With the study of adsorption in HSE06 (starting from r2SCAN's structures), we obtain for the Al₂Ni₃Sc(011̄2) surface [No. 164] an adsorption energy of H by HSE06 of -1.00 eV, an adsorption energy of N by HSE06 of -1.80 eV and an adsorption energy of H less that of N by HSE06 of 0.80 eV.
With the study of adsorption in HSE06 (starting from r2SCAN's structures), we obtain for the Cu₂HfS₄Zn(0 0 1) surface [No. 121] an adsorption energy of H by HSE06 of 1.35 eV.
Calculations on the (001) surface of Cu4Au2Te [P4/nmm] with the study of adsorption in HSE06 (starting from r2SCAN's structures) yield an adsorption energy of H by HSE06 of 1.13 eV, an adsorption energy of CO by HSE06 of -0.49 eV and an adsorption energy of H less that of CO by HSE06 of 1.62 eV.
Calculations on the Ga₁₀GeRu₁₂Ta₃(0 0 1) surface [No. 38] with the study of adsorption in HSE06 (starting from r2SCAN's structures) yield an adsorption energy of H by HSE06 of -0.57 eV.
With the study of adsorption in HSE06 (starting from r2SCAN's structures), we obtain for the (11-1) surface of Ni4B3 [C2/c] an adsorption energy of H by HSE06 of -0.41 eV, an adsorption energy of CO by HSE06 of -1.54 eV and an adsorption energy of H less that of CO by HSE06 of 1.13 eV.
With the study of adsorption in HSE06 (starting from r2SCAN's structures), we obtain for the niobium mononitride(0 0 1) surface [No. 129] an adsorption energy of H by HSE06 of -0.11 eV.
Calculations on the (10-1) surface of Cs6InAs3 [P21/m] with the study of adsorption in HSE06 (starting from r2SCAN+rVV10's structures) (remark: at this coverage) yield an adsorption energy of H by HSE06 of 0.09 eV.
With the study of adsorption in HSE06 (starting from r2SCAN's structures), we obtain for the (100) surface of GaVO4 [I-4] an adsorption energy of H by HSE06 of -0.36 eV.
Calculations on the (10-10) surface of NiSn [P63/mmc] with the study of adsorption in HSE06 (starting from r2SCAN's structures) yield an adsorption energy of H by HSE06 of -0.56 eV.
Calculations on the (100) surface of Sc3RhS6 [Fdd2] (slab: large) with the study of adsorption in HSE06 (starting from r2SCAN+rVV10's structures) yield an adsorption energy of H by HSE06 of -0.07 eV.
Calculations on the (0001) surface of Co9Ni2Si26 [P-3m1] with the study of adsorption in HSE06 (starting from r2SCAN's structures) yield an adsorption energy of H by HSE06 of -0.65 eV, an adsorption energy of S by HSE06 of -0.24 eV and an adsorption energy of H less that of S by HSE06 of -0.41 eV.
Calculations on the GeHfSi(0 1 0) surface [No. 63] (slab: large) with the study of adsorption in HSE06 (starting from r2SCAN's structures) yield an adsorption energy of H by HSE06 of -0.12 eV, an adsorption energy of OH by HSE06 of -0.07 eV and an adsorption energy of H less that of OH by HSE06 of -0.06 eV.
Calculations on the (100) surface of Ga2SiO5 [Pnnm] with the study of adsorption in HSE06 (starting from r2SCAN's structures) yield an adsorption energy of H by HSE06 of -0.69 eV.
Calculations on the Al₅As₇TiZn(1 3̄ 2) surface [No. 1] with the study of adsorption in HSE06 (starting from r2SCAN+rVV10's structures) (remark: on one of two sides that nearly tie) yield an adsorption energy of H by HSE06 of -0.61 eV.
With the study of adsorption in HSE06 (starting from r2SCAN's structures), we obtain for the K₃O₅W(1 0 1) surface [No. 129] an adsorption energy of H by HSE06 of -2.72 eV.
Calculations on the rocksalt yttrium monophosphide(1 0 0) surface with the study of adsorption in HSE06 (starting from r2SCAN's structures) yield an adsorption energy of H by HSE06 of 0.70 eV, an adsorption energy of CO by HSE06 of -0.41 eV and an adsorption energy of H less that of CO by HSE06 of 1.11 eV.
With the study of adsorption in HSE06 (starting from r2SCAN's structures), we obtain for the CuIr(0 0 1) surface [No. 129] (remark: on one of two sides that nearly tie) an adsorption energy of H by HSE06 of -0.10 eV and an adsorption energy of H less that of CO by HSE06 of 0.81 eV.
Calculations on the (10-14) surface of ScTaC2 [R-3m] with the study of adsorption in HSE06 (starting from r2SCAN's structures) yield an adsorption energy of H by HSE06 of -0.84 eV.
With the study of adsorption in HSE06 (starting from r2SCAN's structures), we obtain for the (101) surface of Ba3TiS5 [I4/mcm] (slab: large) an adsorption energy of H by HSE06 of -0.06 eV.
Calculations on the lead metastannate(0001) surface [No. 148] with the study of adsorption in HSE06 (starting from r2SCAN's structures) (remark: at this coverage) yield an adsorption energy of H by HSE06 of 1.28 eV.
Calculations on the AlSi₃Ti₂(0 0 1) surface [No. 38] with the study of adsorption in HSE06 (starting from r2SCAN's structures) (remark: on one of two sides that nearly tie) yield an adsorption energy of H by HSE06 of 0.26 eV, an adsorption energy of N by HSE06 of -0.64 eV and an adsorption energy of H less that of N by HSE06 of 0.90 eV.
With the study of adsorption in HSE06 (starting from r2SCAN's structures), we obtain for the (10-1) surface of GaVF5 [C2/c] (slab: large) an adsorption energy of H by HSE06 of 0.48 eV.
With the study of adsorption in HSE06 (starting from r2SCAN's structures), we obtain for the O₉Sb₂Zn₄(0001) surface [No. 165] an adsorption energy of H by HSE06 of 0.67 eV.
With the study of adsorption in HSE06 (starting from r2SCAN's structures), we obtain for the chalcopyrite zinc silicon diarsenide(1 1 0) surface (slab: large) an adsorption energy of H by HSE06 of -0.10 eV.
With the study of adsorption in HSE06 (starting from r2SCAN's structures), we obtain for the Al₇Ti₃(5 1 0) surface [No. 12] an adsorption energy of H by HSE06 of -0.92 eV, an adsorption energy of N by HSE06 of -2.13 eV and an adsorption energy of H less that of N by HSE06 of 1.21 eV.
With the study of adsorption in HSE06 (starting from r2SCAN's structures), we obtain for the zirconium diphosphide(2 1 0) surface [No. 62] an adsorption energy of H by HSE06 of 0.04 eV, an adsorption energy of OH by HSE06 of -1.18 eV and an adsorption energy of H less that of OH by HSE06 of 1.22 eV.
With the study of adsorption in HSE06 (starting from r2SCAN+rVV10's structures), we obtain for the ullmannite-type BiIrSe(1 0 0) surface (remark: at this coverage) an adsorption energy of H by HSE06 of -0.57 eV.
With the study of adsorption in HSE06 (starting from r2SCAN+rVV10's structures), we obtain for the AlRh₂S₄(1 0 0) surface [No. 12] an adsorption energy of H by HSE06 of -0.90 eV, an adsorption energy of S by HSE06 of -0.63 eV and an adsorption energy of H less that of S by HSE06 of -0.28 eV.
Calculations on the HfMo₂O₂₀TiV₄(1̄ 1 1) surface [No. 1] (slab: large) with the study of adsorption in HSE06 (starting from r2SCAN's structures) yield an adsorption energy of H by HSE06 of -1.93 eV.
Calculations on the C₄Hf₆In₃(0001) surface [No. 187] with the study of adsorption in HSE06 (starting from r2SCAN's structures) yield an adsorption energy of H by HSE06 of 0.33 eV.
With the study of adsorption in HSE06 (starting from r2SCAN+rVV10's structures), we obtain for the AuRbSe₃(0 1 0) surface [No. 15] an adsorption energy of H by HSE06 of 0.68 eV.
With the study of adsorption in HSE06 (starting from r2SCAN's structures), we obtain for the B2 AlIr(1 1 0) surface [No. 221] an adsorption energy of H by HSE06 of -0.79 eV, an adsorption energy of CO by HSE06 of -2.16 eV and an adsorption energy of H less that of CO by HSE06 of 1.37 eV.